Simulation summary

| Formula | Symmetry | Functional | E$_{f}$ [eV/atom] |
|---|---|---|---|
| LiTaIrIn | F-43m | PET-OMat-S (machine-learned potential) | -0.42 |